Calculations on TiV5GaAl (Cmmm) with r²SCAN yield a shear modulus G of 67 GPa and an E of 170 GPa.
With r2SCAN+U, we obtain for calcite-type VBO3 (R-3c) a shear modulus G of 96 GPa and an E of 250 GPa.
With r²SCAN, we obtain for FeMn2Se3 (P4/nmm) a shear modulus G of 29 GPa and an E of 73 GPa.
Calculations on BeB2O4 (I-4) with r²SCAN yield a shear modulus G of 172 GPa and an E of 412 GPa.